Calculated properties

cubic Zr3Ni20B6 (space group Fm-3m) by r2SCAN → cell volume per atom 10.3 A^3/atom
Ag5Ga3 (space group P-4m2) by r2SCAN → cell volume per atom 16.9 A^3/atom
hexagonal YbHgSn (space group P6_3mc) by r2SCAN → interband contribution to ε2 at 0.5 eV 29, interband contribution to ε2 at 0.75 eV 31, interband contribution to ε2 at 1 eV 19, interband contribution to ε2 at 1.25 eV 25, interband contribution to ε2 at 1.5 eV 21, interband contribution to ε2 at 2 eV 27
hexagonal Ca3CoGa3Ge2 (space group P-62m) by r2SCAN → electronic density of states at the Fermi level N(EF) 0.33 per eV per atom
Mg2In (space group Pnma) by r2SCAN → cell volume per atom 22.5 A^3/atom
monoclinic Na2Cr3Te2Se4 (space group C2/m) by HSE06 → calculated electronic band gap 0.00 eV
monoclinic HfV2O6 (space group C2/m) by r2SCAN+U → elastic constant C44 84.3 GPa, elastic constant C55 50.5 GPa, elastic constant C66 36.1 GPa, elastic constant C15 -54.7 GPa, elastic constant C25 6.8 GPa, elastic constant C35 -51.6 GPa
rhombohedral RbLi2BiCl6 (space group R-3) by r2SCAN+rVV10 → ∂Eg/∂p 27.6 meV/GPa, calculated band-gap deformation potential dE_g/d ln V -0.46 eV, calculated V(∂Eg^dir/∂V) -0.33 eV, bulk modulus 16.5 GPa
orthorhombic Cs2KTe3 (space group Cmcm) by r2SCAN+rVV10 → Bader volume averaged over Cs sites 43.0 Å³, Bader volume averaged over K sites 24.5 Å³, Bader volume averaged over Te sites 53.4 Å³
Ba2Ca2P2S (space group I4/mmm) by r2SCAN+rVV10 → Ba 5p PDOS per atom integrated over occupied states 6.0, occupied Ba 5p band centre relative to the VBM -13.53 eV, P 3p PDOS per atom integrated over occupied states 4.9, occupied P 3p band centre relative to the VBM -0.96 eV, S 3p PDOS per atom integrated over occupied states 5.4, occupied S 3p band centre relative to the VBM -3.68 eV
YZr3Al8 (space group R3m) by r2SCAN → Bader volume averaged over Y sites 15.9 Å³, Bader volume averaged over Zr sites 18.0 Å³, Bader volume averaged over Al sites 18.6 Å³
monoclinic Y6C2I7 (space group C2/m) by r2SCAN+rVV10 → Y 4d PDOS per atom integrated over occupied states 2.0, C 2p PDOS per atom integrated over occupied states 3.4, DOS-weighted average of E − EF over occupied C 2p states -2.30 eV, I 5p PDOS per atom integrated over occupied states 5.2, DOS-weighted average of E − EF over occupied I 5p states -4.43 eV